intermetallic La3Zn2Al4 (C2/m) by r²SCAN => elastic constant C11 110 GPa, elastic constant C12 38.7 GPa, elastic constant C13 21.7 GPa, elastic constant C22 144 GPa, elastic constant C23 31.4 GPa, elastic constant C33 124 GPa
TbIr2Si2 (P4/nmm) by r²SCAN => 5d-projected local density of states at the Fermi level per eV per terbium atom 0.63, 5d-projected local density of states at the Fermi level per eV per iridium atom 0.35, 3p-projected local density of states at the Fermi level per eV per silicon atom 0.31
intermetallic Ta2Ni2Ga (Cmmm) by r²SCAN => occupation n_5d per Ta atom 4.1, occupied Ta 5d band centre relative to E_F -2.58 eV, occupation n_3d per Ni atom 8.8, occupied Ni 3d band centre relative to E_F -2.35 eV, occupation n_4s per Ga atom 1.1, occupied Ga 4s band centre relative to E_F -7.37 eV
intermetallic Sc2ZrZn2 (Cmcm) by r²SCAN => Bader volume averaged over Sc sites 13.5 Å^3, Bader volume averaged over Zr sites 22.4 Å^3, Bader volume averaged over Zn sites 24.0 Å^3